First-principles data

Crystal; Space group; System; Method; Remark; Result; lab value
Al₆GaP₂As₅; Imm2, orthorhombic; neutral vacant arsenic site (site 1 of 5), 28-atom supercell, referenced to the pure elements; DFT (LDA); doubtful: it includes the strain energy of another functional's geometry; formation enthalpy 3.9 eV; -
(010) Rh₃Ir₄Fe surface; C2/m, monoclinic; 5.4 Å thick film; DFT (r2SCAN); -; "N(E) within ~0.2 eV of EF 1.410 states/eV per atom; spin polarization near the Fermi level -1.92 %; largest on-site spin moment 3.416 Bohr magnetons"; -
Ba4Rh2AgAuN2; I4/mmm; -; hybrid DFT (HSE06); -; "longitudinal wave speed cL in a polycrystal 3.727 km s⁻¹; polycrystalline transverse sound velocity 2.022 km s⁻¹; Debye temperature ΘD from the average sound velocity 229.3 K"; -
RhPd4Ni4; I4/mmm; (110) surface, 11.2 Å film; DFT-PBEsol; -; "N(E) within ~0.2 eV of EF 1.481 states/eV per atom; spin polarization near the Fermi level -55.10 %; largest on-site spin moment 0.918 Bohr magnetons"; -
(101) Ga₂TiZr₂ surface; P4/mbm, tetragonal; 6.6 Å thick film; DFT (r2SCAN); doubtful; surface energy σ 2.1 J/m2; -
Ga₂GeTe; I4̄2d, tetragonal; -; DFT-PBEsol; -; "elastic constant C33 81.40 GPa; elastic constant C44 38.10 GPa; Hill-averaged Poisson ratio 0.255; longitudinal wave speed cL in a polycrystal 4.135 km s⁻¹; polycrystalline transverse sound velocity 2.372 km s⁻¹; Debye temperature ΘD from the average sound velocity 263.9 K"; -
Sn₄In₄Cd; Cm, monoclinic; -; DFT-PBEsol; -; E_form 0.0 eV/atom; -
BaSrRu2Te2O12; C2; -; SevenNet-l3i5 (machine-learned potential); -; "polycrystalline transverse sound velocity 2.433 km s⁻¹; Debye temperature ΘD from the average sound velocity 327.3 K"; -
Pd₁₀SeS; P1̄, triclinic; -; PET-OMat-S (machine-learned potential); -; E_form -0.1 eV/atom; -
SnAg₃Y₃Se₈; R3̄m, rhombohedral; platinum at the silver position, on 1 of 6 sublattice sites; r2SCAN+rVV10+SOC; -; "calculated widest band gap in the vicinity of the Fermi level 0.447 eV; calculated gap between the highest occupied and lowest unoccupied levels 0.000 eV"; -
wurtzite-stannite Cu₂MgSiS₄; -; antimony at the silicon position, on 1 of 4 sublattice sites; hybrid DFT (HSE06); -; "calculated widest band gap in the vicinity of the Fermi level 1.295 eV; calculated gap between the highest occupied and lowest unoccupied levels 0.742 eV; total magnetic moment per cell 1 Bohr magnetons; largest on-site spin moment 0.174 Bohr magnetons"; undoped Cu2MgSiS4 (orthorhombic, Pmn21): band gap = 3.2 eV
Cu₄NiPt₄; -; film with its surfaces parallel to the (001) planes, film thickness ~7 Å, plane indexed on the ordered lattice, Au replacing the outermost Cu atoms; WC; doubtful; N(E) within ~0.2 eV of EF 0.973 states/eV per atom; -